* Na2GeO3 in Cmc2_1, orthorhombic: hybrid DFT (HSE06) calculated Eg 4.90 eV
* titanium tantalum nitride TiTa4N5 in P6_3/mmc, hexagonal, compare: mixture: DFT (PBE) DFT-PBE atomic volume 10.62 Å³ per atom, energy of formation calculated with the PBE functional -1.227 eV per atom, highest PBE-calculated magnetic moment on any atom 0.00 Bohr magnetons
* BPO4 in Pc, monoclinic: hybrid DFT (HSE06) ΔEf -2.41 eV per atom
* copper iron iodide CuFeI3 in C222_1, orthorhombic: r²SCAN+rVV10 net magnetization 0.00 μ_B/atom